First-principles data

At the r2SCAN level, V_N^0 (site 1 of 4) in Zr3Nb2CN4 (Cm) (30 atoms per supercell) shows a mean radial shift ⟨Δr⟩ of the defect's first neighbours (negative if inward) of 0.032 Å and a maximum change in position of a host atom of 0.063 Å.
At the r2SCAN level, V_In^0 (site 1 of 2) in In2Ga2Al3Sb7 (P1) (28 atoms per supercell) shows a mean radial shift ⟨Δr⟩ of the defect's first neighbours (negative if inward) of -0.321 Å and a maximum change in position of a host atom of 0.450 Å.
According to r2SCAN, Pd_In^0 in RhPd2In4 (I4/mmm) (28 atoms per supercell) has a mean radial shift ⟨Δr⟩ of the defect's first neighbours (negative if inward) of 0.101 Å and a maximum change in position of a host atom of 0.198 Å.
At the r2SCAN level, V_Ir^0 (site 1 of 2) in MgIr3 (I4/mmm) (32 atoms per supercell) shows a mean radial shift ⟨Δr⟩ of the defect's first neighbours (negative if inward) of -0.008 Å and a maximum change in position of a host atom of 0.209 Å.
According to r2SCAN, a neutral Ir-on-Zn antisite in YIrZn4 (F-43m) (24-atom cell) has a mean radial shift ⟨Δr⟩ of the defect's first neighbours (negative if inward) of 0.009 Å and a maximum change in position of a host atom of 0.151 Å.
According to r2SCAN, Hg_Cd^0 in CdHg3S2Te2 (Amm2) (32 atoms per supercell) has a mean radial shift ⟨Δr⟩ of the defect's first neighbours (negative if inward) of 0.019 Å and a maximum change in position of a host atom of 0.045 Å.
At the r2SCAN level, V_Zn^0 (site 1 of 2) in BeZnTe2 (Cm) (32 atoms per supercell) shows a mean radial shift ⟨Δr⟩ of the defect's first neighbours (negative if inward) of -0.123 Å and a maximum change in position of a host atom of 0.182 Å.
At the r2SCAN level, V_Mg^0 in MgTiPdIn (P4mm) (32 atoms per supercell) shows a mean radial shift ⟨Δr⟩ of the defect's first neighbours (negative if inward) of -0.029 Å and a maximum change in position of a host atom of 0.145 Å.
At the r2SCAN level, a neutral Mg vacancy (site 2 of 2) in Mg2CdTeO6 (R3) (40-atom cell) shows a mean radial shift ⟨Δr⟩ of the defect's first neighbours (negative if inward) of 0.147 Å and a maximum change in position of a host atom of 0.189 Å.
According to r2SCAN, V_Zn^0 (site 2 of 2) in Hg2Zn2Se3Te (R3m) (32 atoms per supercell) has a mean radial shift ⟨Δr⟩ of the defect's first neighbours (negative if inward) of -0.050 Å and a maximum change in position of a host atom of 0.246 Å.
According to PBEsol, V_O^0 (3-fold site) in CsFeMo2O8 (P-3m1) (36 atoms per supercell) (remark: not the ground state) has a mean radial shift ⟨Δr⟩ of the defect's first neighbours (negative if inward) of -0.299 Å and a maximum change in position of a host atom of 1.509 Å.
At the r2SCAN level, V_Ni^0 in Ni4AuAl3 (P4/mmm) (32 atoms per supercell) shows a mean radial shift ⟨Δr⟩ of the defect's first neighbours (negative if inward) of -0.018 Å and a maximum change in position of a host atom of 0.119 Å.
According to r2SCAN, V_Sn^0 in NbNiSn (P63/mmc) (36 atoms per supercell) has a mean radial shift ⟨Δr⟩ of the defect's first neighbours (negative if inward) of -0.082 Å and a maximum change in position of a host atom of 0.269 Å.
According to r2SCAN, V_Rh^0 (14-fold site) in LaRh6In5 (Cmmm) (36 atoms per supercell) has a mean radial shift ⟨Δr⟩ of the defect's first neighbours (negative if inward) of -0.017 Å and a maximum change in position of a host atom of 0.141 Å.
According to HSE06, a neutral C-on-Ge antisite (next to 2 Ge and 2 Si) in Ge3Si2C3 (Fmm2) (40-atom cell) has a mean radial shift ⟨Δr⟩ of the defect's first neighbours (negative if inward) of -0.272 Å and a maximum change in position of a host atom of 0.279 Å.
At the r2SCAN level, V_Pt^0 in Mo6PtAg (Pm-3) (32 atoms per supercell) shows a mean radial shift ⟨Δr⟩ of the defect's first neighbours (negative if inward) of -0.074 Å and a maximum change in position of a host atom of 0.074 Å.
At the r2SCAN level, V_Ta^0 in TiTaNbIr (F-43m) (32 atoms per supercell) shows a mean radial shift ⟨Δr⟩ of the defect's first neighbours (negative if inward) of -0.111 Å and a maximum change in position of a host atom of 0.310 Å.
At the r2SCAN level, V_O^0 in Ti6NO2 (P-31m) (27 atoms per supercell) shows a mean radial shift ⟨Δr⟩ of the defect's first neighbours (negative if inward) of 0.035 Å and a maximum change in position of a host atom of 0.044 Å.
According to r2SCAN, V_Ge^0 (next to 3 Hf and 6 Ti) in HfTiGe (P31m) (27 atoms per supercell) has a mean radial shift ⟨Δr⟩ of the defect's first neighbours (negative if inward) of -0.162 Å and a maximum change in position of a host atom of 0.375 Å.
According to r2SCAN, neutral antisite vanadium on the Si sublattice in Zr2VSi2 (P4/mbm) (30 atoms per supercell) has a mean radial shift ⟨Δr⟩ of the defect's first neighbours (negative if inward) of -0.004 Å and a maximum change in position of a host atom of 0.048 Å.
At the r2SCAN level, V_As^0 (next to 3 Al and 1 In) in ordered In0.25Al0.75As (I212121) (32 atoms per supercell) shows a mean radial shift ⟨Δr⟩ of the defect's first neighbours (negative if inward) of -0.132 Å and a maximum change in position of a host atom of 1.009 Å.
At the PBEsol level, V_Hf^0 in HfFeIr2Co2Ga2 (P-4m2) (32 atoms per supercell) shows a mean radial shift ⟨Δr⟩ of the defect's first neighbours (negative if inward) of -0.066 Å and a maximum change in position of a host atom of 0.163 Å.
At the r2SCAN level, a neutral Sr vacancy (site 1 of 2) in BaSr3S4 (P4/mmm) (32-atom cell) shows a mean radial shift ⟨Δr⟩ of the defect's first neighbours (negative if inward) of 0.127 Å and a maximum change in position of a host atom of 0.138 Å.
According to r2SCAN+D3(BJ), a neutral Pt vacancy (site 2 of 2) in SnPt3Se8 (P-3m1) (36-atom cell) has a mean radial shift ⟨Δr⟩ of the defect's first neighbours (negative if inward) of 0.069 Å and a maximum change in position of a host atom of 0.289 Å.